crystal; space group; case; theory; remark; E_surf [J/m²]; lab value
(010) YGaAl2N4 surface; C2/m; 4.6 Å film; GGA-PBEsol; -; 2.5; -
AgAlSSe; Cc; (010) surface, 4.2 Å film; GGA-PBE; -; 0.3; -
(0001) Ti3Ag surface; P6_3/mmc; 9.6 Å film; PET-OMAD-S (machine-learned potential); -; 1.8; -
(010) tantalum pentoxide surface; Cmmm; 13.1 Å film; GGA-PBE; -; 0.6; -
(11-20) WC-type niobium nitride surface; -; 7.4 Å film; GGA-PBEsol; -; 3.2; -
(110) nickel disilicide surface; Fm-3m; 7.6 Å film; r²SCAN; doubtful: it includes the strain energy of another functional's geometry; 1.2; -
hcp Ag; P63/mmc; (10-10) surface, 9.9 Å film; PET-MAD-S 1.6 (machine-learned potential); -; 1.0; Ag (Fm-3m): mean surface energy 1.12 J/m² (polycrystal)
(11-20) CoNiSi4 surface; R-3m; 3.8 Å film; GGA-PBE; -; 1.4; -
SnGeO4; P21/c; (001) surface, 9.8 Å film; rigid-ion Morse (force field); -; 2.1; -
(010) orthorhombic CV2 surface; -; 5.7 Å film; LDA; doubtful: it includes the strain energy of another functional's geometry; 3.9; -
HfTiSi2; Pmc21; (010) surface, 10.3 Å film; optB88-vdW; doubtful: it includes the strain energy of another functional's geometry; 2.5; -
(10-10) L11 NiCu surface; -; 4.3 Å film; MACE-MPA-0 (machine-learned potential); -; 1.9; -